DFT results

Within HISS, a near-interface C vacancy at nitrided SiO₂ on the polar faces of 4H-SiC (5.8 Å into the 4H-SiC from interface 2, the C face, (000-1), of 4H-SiC against nitrided SiO2, at a site bonded to 4 Si) (remark: one site in one model; the same calculation in HSE06 missed its lab check) is found to have a U_eff (q = +1) of 0.13 eV, a U_eff (q = 0) of 1.27 eV and a U_eff (q = -1) of -0.13 eV.
interstitial oxygen near the interface between amorphous HfO₂ and the underlying amorphous In₃GaZn₂O₈ (defect bonded to 2 In and 2 Zn at q = +2 and to 3 In and 1 Zn at q = -2, located in amorphous In₃GaZn₂O₈ 4.3 Å from interface 2) was studied in HISS (remark: one site in one model; includes a wider rearrangement of the stack; not converged with the cell's size; the same calculation in HSE06 missed its lab check), where its U_eff (q = -1) equals -0.99 eV.